DFT results

Q: What does r2SCAN+U give for PbMnO(BO3) (Pnma, #62)?
A: The hole effective mass along the c axis is 1.2 mₑ, the mh* along b is 1.2 mₑ and the hole mass along the a-axis is 2.3 mₑ.

Q: What does r2SCAN+rVV10 give for C22H18CuN2O18Yb2 (P-1)?
A: The effective hole mass along a direction 14 degrees from the crystallographic b axis is 17 mₑ and the mh at 15° to the (100) plane normal is 38 mₑ.

Q: What does r2SCAN+U give for MgFeO3 (R-3)?
A: The mh* (ab plane) is 8.1 mₑ.

Task: estimate the DFT-r2SCAN result for Mg9Si5 (R32, #155).
Answer: mh* (ab plane) 0.82 mₑ and hole effective mass along the c axis 0.15 mₑ

Task: estimate the DFT-r2SCAN result for KCaCuH4 (P21/m, #11).
Answer: mh* along b 2.2 mₑ, hole effective mass at 5° from the c axis 5.0 mₑ and mh at 5° to the (100) plane normal 6.3 mₑ

Task: estimate the DFT-r2SCAN result for NaAc2NbO6 (P21/c, #14).
Answer: mh* along b 3.3 mₑ, hole effective mass at 3° from the c axis 3.6 mₑ and mh at 3° to the (100) plane normal 11 mₑ

Task: estimate the DFT-r2SCAN result for KGaMo2O8 (C2/c, #15).
Answer: mh* along b 7.4 mₑ, valence-band hole effective mass at an angle of 14° to the reciprocal axis c* 11 mₑ and hole band mass in a direction inclined at 14° to [100] 39 mₑ

Task: estimate the DFT-r2SCAN result for ZrMo6S8 (R-3, #148).
Answer: mh* (ab plane) 2.1 mₑ and hole effective mass along the c axis 0.38 mₑ

Q: What does r2SCAN+rVV10 give for Cs3InSe3 (C2/m, #12)?
A: The [101] hole mass is 3.5 mₑ, the hole effective mass along a direction 8° from [10−1] is 7.4 mₑ and the mh* along b is 10 mₑ.

Task: estimate the r2SCAN+U result for KTl2Ni2F7 (I4/mmm).
Answer: mh* (ab plane) 1.3 mₑ

Q: What does r2SCAN+rVV10 give for Tl2MnGeTe4 (I-42m, #121)?
A: The mh* (ab plane) is 0.39 mₑ and the hole effective mass along the c axis is 3.0 mₑ.

Q: What does r2SCAN+rVV10 give for Cs2SrU3S8 (R3m, #160)?
A: The mh* (ab plane) is 4.7 mₑ.